Simulation summary

In2 O8 Sn1 Te1 (Cmmm), Sb substitutional on Sn, 1 in 4 by HSE06 hybrid DFT → calculated widest gap near the Fermi level 1.941 eV, calculated gap between filled and empty levels 0.000 eV
V3 W1 (P4/mmm), Nb substitutional on W, 1 in 8 by DFT (PBEsol) → density of states within about 0.4 eV of the Fermi level 1.346 states/eV per atom
Zr2Ru3In (P4/mmm), neutral In-on-Ru antisite (next to 4 In, 6 Ru and 4 Zr), 24-atom cell, from the pure elements by r²SCAN+D3(BJ)-ATM (remark: doubtful) → defect formation energy 1.44 eV
Ag1 F4 Na1 O4 V2 (P2/c), Zr substitutional on vanadium, 1 in 8 by PBE0 (remark: doubtful) → calculated widest gap near the Fermi level 2.106 eV
RhGeTe (Pbca), Bi substituting for Te, 1 in 8 by r²SCAN+D3(BJ)-ATM+SOC → substitution energy 1.08 eV
Pb3 Y1 (Pm-3m) by revTPSS (remark: doubtful) → density of states within about 0.4 eV of the Fermi level 0.519 states/eV per atom
As3 Mg2 P1 Sn2 (C2), N substitutional on P, 1 in 4 by DFT (PBEsol) → substitution energy 0.47 eV
Co2 Hf2 Ir1 (P4/mbm), (101) facet, 9.1 Å film by DFT (PBEsol) → surface energy 2.35 J/m²
Mn1 Pt1 S3 Se1 (Pm) by DFT-LDA (remark: not the ground state; doubtful: it includes the strain energy of another functional's geometry) → energy of mixing from MnPtSe4 and MnPtS4 in the P2/m structure 1.491 meV/atom
As1 Bi1 S3 (Pnma), (010) facet, 3.8 Å film by HISS → electron affinity 3.16 eV
HP2-silicon(IV) sulfide (P21/c), Au substitutional on Si (site 3 of 3), 1 in 12 by HSE06 hybrid DFT (remark: doubtful: a label or description may not fit the structure that was computed) → mean distance from the doped site to its 4 nearest neighbours 2.815 Å
Ti3Si (Pm-3n), Hf substituting for Ti, 1 in 24 by r²SCAN+SOC → substitution energy 0.38 eV
Ru1 Si2 Sr1 (P21/m), (100) facet, 9.0 Å film by DFT (PBEsol) → calculated band gap 0.00 eV
Ca2 Ir1 Sr1 (Cmcm) by PET-MAD-S 1.6 (machine-learned potential) (remark: without LO-TO splitting) → top optical phonon 216 cm⁻¹
molybdenum diphosphide (Cmc21), Sb substitutional on P (4-fold site), 1 in 24 by AM05 → density of states within about 0.4 eV of the Fermi level 0.194 states/eV per atom
Pd3Se4 (C2/m) by r²SCAN+D3(BJ) → volume 19.3 Å³ per atom
Co2 K1 Se2 (I4/mmm) by DFT (PBEsol) → transverse speed of sound in a polycrystal 2.277 km/s, elastic Debye temperature 283.1 K
Ga1 Mn1 Pd2 (P4/mmm), neutral antisite Pd on the Ga sublattice, 32-atom cell, from the pure elements by r2SCAN meta-GGA (remark: doubtful: it includes the strain energy of another functional's geometry) → defect formation energy -0.01 eV
Al3 Ga2 In1 P6 (C2), (100) facet, 11.7 Å film by N12-SX → electron affinity 4.02 eV
Zr2Pt3Se10 (C2/m) by HSE06+D3(BJ) (remark: doubtful) → mean electron mass 0.65 electron masses
TbNi4Au (F-43m), neutral Ni-on-Au antisite, 24-atom cell, from the pure elements by r2SCAN meta-GGA → defect formation energy 1.11 eV
Hf1 S6 Sn1 V1 (Cm), two-dimensional structure, 1 layer by HSE06+D3(BJ) → electron affinity 5.78 eV
InGaN2 (Cm), As substituting for N (site 8 of 8), 1 in 16 by TM (remark: doubtful: it includes the strain energy of another functional's geometry) → substitution energy 1.70 eV
Au2 In1 Pd1 (I-4m2), (100) facet, 10.3 Å film by WC (remark: doubtful) → density of states within about 0.2 eV of the Fermi level 0.469 states/eV per atom